Formula; Space group; System; Functional; Remark; Result; measured
MoGe2; Pnma; Sb substituting for Ge (10-fold site), 12.5% Sb; PBE; -; electronic density of states near the Fermi level (within about 0.4 eV) 0.223 states/eV per atom; -
Cs2CdClF3; Immm; -; LDA; -; theoretical band gap Eg 3.22 eV; -
α-cristobalite SiO2; P41212; (100) surface, 7.5 Å film; HSE06; -; electron affinity χ 1.94 eV; SiO2 (amorphous): electron affinity 0.9 eV (300 K, approximate)
TiFeSb; F-43m; (110) surface, 8.3 Å film; PBEsol; -; vacuum work function 4.16 eV; -
rock-salt BaTe; Fm-3m; -; PBEsol; -; "lattice constant a 6.949 Å; volumetric mass density 5.243 g/cm³; average nearest-neighbour interatomic distance 3.475 Å; mean separation ⟨d⟩ between barium and its 6 closest neighbors 3.475 Å"; a = 6.99 Å (rock-salt, 298 K), density 5.13 g/cm³ (298 K)
Al5Cu; Cmmm; -; PET-MAD-S 1.6 (machine-learned potential); -; bulk modulus B 98 GPa; -
In3O6Sc; R3; -; SevenNet-0 (machine-learned potential); -; enthalpy of formation -2.07 eV atom⁻¹; -
wurtzite HgTe; P63mc; (10-10) slab, 4.0 Å slab; PBEsol; -; ionization energy 5.04 eV; HgTe (F-43m): ionisation energy 5.5 eV (photoelectric threshold)
AsNb2O10P; P-4m2; -; PBE; doubtful: the cell and its end members may not have kept one structure; NbPO5–NbAsO5 mixing energy (P4/nmm endmembers as reference) 14.45 meV per atom; -
RuCu; R-3m; -; PBEsol; -; "lattice constant a 2.610 Å; length of lattice vector c 12.82 Å; volumetric mass density 10.84 g/cm³; average nearest-neighbour interatomic distance 2.610 Å; mean separation ⟨d⟩ between copper and its 12 closest neighbors 2.612 Å"; -
rutile-type O2Zr; -; (001) slab, 8.1 Å slab; PBE; -; ionization energy 5.15 eV; -
ordered InP0.5Sb0.5; R3m; (11-20) slab, 6.6 Å slab; PBEsol; -; electron affinity χ 4.60 eV; -
γ''-NbNi3; -; (100) slab, 3.6 Å slab; PBEsol; -; vacuum work function 4.61 eV; -
AgAuO; Cmme; neutral O vacancy, 24-atom cell, from the pure elements; PBEsol; -; energy of formation 0.51 eV; -
rock-salt MgSe; Fm-3m; neutral Cu interstitial defect (Cu_i), Se-rich case, periodic cell with 54 atoms; PBE; -; energy of formation 1.83 eV; -
In3Se2S; Cm; sheet, 1 layer; PBE+D3(BJ); -; ionization energy 6.09 eV; -